- In2GeSiO7 [Cm], (001) biaxial strain, ε∥ = +3.6%, ε⊥ = 0: SevenNet-0 (machine-learned potential) energy relative to the unstrained cell 29.06 meV/atom, mean in-plane stress, positive in tension 9.323 GPa
- cubic perovskite HgCsF3, (001) biaxial strain, ε = -1%: PBE+D3(BJ) energy relative to the unstrained cell 1.597 meV/atom, mean in-plane stress, positive in tension -1.321 GPa
- ordered HgS0.5Se0.5 [P3m1], (0001) biaxial strain, ε = -3.6%: LAK energy relative to the unstrained cell 19.13 meV/atom, mean in-plane stress, positive in tension -2.842 GPa
- ordered Na0.5Li0.5TaO3 [R32], +4.5% [1-100] uniaxial strain, lateral dimensions fixed: PET-OMat-S (machine-learned potential) energy relative to the unstrained cell 16.82 meV/atom, uniaxial stress, positive in tension 9.370 GPa
- RuSr2O2S2 [I4/mmm], (110) biaxial strain, ε = -1.5%: CHGNet 0.3.0 (machine-learned potential) energy relative to the unstrained cell 2.937 meV/atom, mean in-plane stress, positive in tension -1.739 GPa
- Si3Ge2Sn [Imm2], (001) biaxial strain, ε∥ = +1%, ε⊥ = 0: PET-OMat-S (machine-learned potential) energy relative to the unstrained cell 2.136 meV/atom, mean in-plane stress, positive in tension 1.410 GPa
- ordered In0.5Ga0.5S0.5Te0.5 [Pmn2_1], -3% [100] uniaxial strain: PET-OMAD-S (machine-learned potential) energy relative to the unstrained cell 3.728 meV/atom, uniaxial stress, positive in tension -1.637 GPa
- PbSi2C3 [P63mc], +3% biaxial strain in the (11-20) plane: PET-OMat-S (machine-learned potential) energy relative to the unstrained cell 25.00 meV/atom, mean in-plane stress, positive in tension 9.856 GPa
- ZrSnSe4, sheet, +0.8% biaxial strain in its plane: PET-MAD-S 1.6 (machine-learned potential) energy relative to the unstrained cell 1.281 meV/atom, mean in-plane stress, positive in tension 0.595 N/m
- ordered Ge0.5Si2.5N4 [Pm], +3% [010] uniaxial strain, lateral dimensions fixed: GGA-PBE (remark: doubtful) energy relative to the unstrained cell 14.38 meV/atom
- ordered In0.5Al0.5N [Cm], +3.6% [010] uniaxial strain: PET-OMAD-S+D3(BJ) (machine-learned potential) energy relative to the unstrained cell 9.939 meV/atom, uniaxial stress, positive in tension 6.931 GPa
- In2Ni3 [R-3m], sheared by +3.6% between the [11-20] and [1-100] axes: PET-OMAD-S (machine-learned potential) energy relative to the unstrained cell 3.309 meV/atom, shear stress 1.988 GPa
- cubic AlAs, -1% [111] uniaxial strain: MACE-MPA-0 (machine-learned potential) energy relative to the unstrained cell 0.898 meV/atom, uniaxial stress, positive in tension -1.227 GPa
- olivine CdLiPO4, -1.5% [100] uniaxial strain: PET-OMAD-S (machine-learned potential) energy relative to the unstrained cell 0.572 meV/atom, uniaxial stress, positive in tension -1.090 GPa
- HfSSe [P3m1], +4.5% [0001] uniaxial strain: optB88-vdW energy relative to the unstrained cell 4.654 meV/atom, uniaxial stress, positive in tension 1.188 GPa
- BC2N [P222_1], +2% [001] uniaxial strain, lateral dimensions fixed: DFT-LDA energy relative to the unstrained cell 5.813 meV/atom, uniaxial stress, positive in tension 17.85 GPa
- rock-salt ScS [Fm-3m], +1.5% biaxial strain in the (110) plane: PET-OMAD-S (machine-learned potential) energy relative to the unstrained cell 4.506 meV/atom, mean in-plane stress, positive in tension 2.762 GPa
- half-Heusler CoTiSb, (111) biaxial strain, ε = -2%: revPBE energy relative to the unstrained cell 10.63 meV/atom
- Hf3SnSe2S6, sheet, +0.75% biaxial strain in its plane: GGA-PBE energy relative to the unstrained cell 1.172 meV/atom, mean in-plane stress, positive in tension 0.613 N/m
- MgZn2O3 [Imm2], +3.6% shear strain between [001] and [100]: GGA-PBE energy relative to the unstrained cell 3.416 meV/atom, shear stress 2.473 GPa
- rutile SnO2 [P4_2/mnm], sheared by +2.25% between the [100] and [001] axes: rigid-ion Morse (force field) energy relative to the unstrained cell 2.372 meV/atom, shear stress 2.819 GPa
- ordered NbAs0.5P0.5 [Imm2], (001) biaxial strain, ε∥ = +1.6%, ε⊥ = 0: GGA-PBEsol energy relative to the unstrained cell 11.58 meV/atom, mean in-plane stress, positive in tension 7.120 GPa
- Co2GeSi [P21], +5.4% shear strain between [010] and [100]: PW91 energy relative to the unstrained cell 10.58 meV/atom, shear stress 5.336 GPa
- GaB5P6 [Cm], +1.5% biaxial strain in the (001) plane, other dimensions held: MACE-MPA-0 (machine-learned potential) energy relative to the unstrained cell 5.438 meV/atom, mean in-plane stress, positive in tension 4.366 GPa
- GeTiO4 [F-43m], (001) biaxial strain, ε∥ = -4.5%, ε⊥ = 0: PET-OMat-S (machine-learned potential) energy relative to the unstrained cell 65.34 meV/atom, mean in-plane stress, positive in tension -10.97 GPa
- CuAl [P4/mmm], (110) biaxial strain, ε = -1%: PET-OMAD-S (machine-learned potential) (remark: doubtful: it relaxed to a cell whose proportions differ from the given one's by over 8%) energy relative to the unstrained cell 2.071 meV/atom, mean in-plane stress, positive in tension -2.524 GPa
- Ge5Si9 [R3m], (10-10) biaxial strain, ε = +0.5%: PET-MAD-S 1.6 (machine-learned potential) energy relative to the unstrained cell 0.545 meV/atom, mean in-plane stress, positive in tension 0.836 GPa
- ordered Cd0.4Zn0.6S0.6Se0.4 [R3m], +3% [0001] uniaxial strain: Stillinger-Weber (force field) energy relative to the unstrained cell 6.501 meV/atom, uniaxial stress, positive in tension 2.961 GPa
- ordered SnS1.5Se0.5 [Cm], (100) biaxial strain, ε∥ = +2.4%, ε⊥ = 0: PBE+D3(BJ) energy relative to the unstrained cell 11.65 meV/atom, mean in-plane stress, positive in tension 3.211 GPa
- Pb2MgSe2Te [Imm2], (010) biaxial strain, ε = -1.5%: MACE-MPA-0 (machine-learned potential) energy relative to the unstrained cell 4.945 meV/atom, mean in-plane stress, positive in tension -1.895 GPa
- InYSc2O6 [R3], (0001) biaxial strain, ε = +1.5%: PET-OMAD-S (machine-learned potential) energy relative to the unstrained cell 5.293 meV/atom, mean in-plane stress, positive in tension 4.591 GPa
- ordered Sn0.5Ge0.5 [P6_3mc], -1.2% [0001] uniaxial strain: MACE-MPA-0 (machine-learned potential) energy relative to the unstrained cell 1.280 meV/atom, uniaxial stress, positive in tension -1.209 GPa